compound, space group, system, expt., theory, remark, result
TeSe₂, #5, -, -, r²SCAN+D3(BJ), -, volume 28.9 Å³/atom
WReO6, P4/mmm, "V substituting for W, 1 in 4", -, DFT-r2SCAN, doubtful: it includes the strain energy of another functional's geometry, substitution energy 0.80 eV
δ-TiH2, Fm-3m, "Pb substituting for Ti, 1 in 8", -, DFT (LDA), -, density of states within about 0.4 eV of the Fermi level 0.478 states/eV per atom
Sc₃Al₂InN₆, #8, -, -, optB86b-vdW, doubtful: it includes the strain energy of another functional's geometry, energy of mixing from ScInN2 and ScAlN2 in the Cm structure 65.24 meV/atom
B2 NiAl, Pm-3m, "(110) surface, 12.1 Å film", -, DFT-PBE, -, density of states within about 0.2 eV of the Fermi level 0.474 states/eV per atom
Sc₂InGaAl₂N₆, #38, -, -, DFT-PBE, -, hole mass (harmonic mean over directions) 0.609 m_e
Al3Co, Pm-3m, -, -, DFT-PBE, -, bulk modulus 127 GPa
ordered PtS₀.₂₅Se₁.₇₅, -, "neutral point defect Pt(Se) (site 1 of 5) in a sheet, 24-atom supercell, referenced to the pure elements", -, DFT-r2SCAN, doubtful: it includes the strain energy of another functional's geometry, formation energy 2.11 eV
GeSc₂Se₂Te₂, #44, "(100) surface plane, film 8.5 angstroms in thickness", -, optB88-vdW, -, electron affinity 4.30 eV
A15 trivanadium silicide, #223, -, formation enthalpy -150.62 kJ/mol (298 K), DFT (LDA), doubtful: it includes the strain energy of another functional's geometry, formation energy -0.49 eV/atom
SrCaPBr, #123, -, -, SevenNet-0 (machine-learned potential), -, volume 28.9 Å³/atom
perovskite barium zirconium sulfide, -, -, -, DFT-PBEsol, doubtful: it includes the strain energy of another functional's geometry, formation energy -1.87 eV/atom
Ag₄Al₃InTe₈, #5, -, -, PET-OMat-S (machine-learned potential), -, bulk modulus 40 GPa
Y₂GaAlN₄, #8, "(010) surface plane, film 8.7 angstroms in thickness", -, DFT-PBEsol, -, ionization energy 3.61 eV
ordered W₀.₅Mo₀.₅Si₂, #12, -, -, DFT-PBEsol, -, lattice constant a 8.458 Å; lattice constant b 3.200 Å; lattice constant c 6.400 Å; density 8.121 g/cm³; mean distance to the nearest neighbour 2.595 Å; β of the conventional cell 112.2 °
α-PbO2-type tin dioxide, -, "(001) surface plane, film 7.9 angstroms in thickness", -, DFT-r2SCAN, doubtful: it includes the strain energy of another functional's geometry, surface energy 1.76 J/m2